First-principles data

According to rev-vdW-DF2, SnSb4Se7 (P-3m1) has a volume of 27.0 Å3/atom.